Computed values

We ran rev-vdW-DF2 on the band of the wag of SiH2 bonded to I and O (mixed with the bend of OH bonded to Si; one mode per cell) at the reacting site before the step O-SiH2I* + H2O → O-SiH2(OH)* + HI (earlier: SiH2I2 binds at O-H and loses I as HI) on SiO₂(101) (α-cristobalite, 4.9 single silanols/nm²) (1.6 nm² supercell) (remark: not checked against measurements) and found that its out-of-plane IR intensity per cell is 63 km/mol.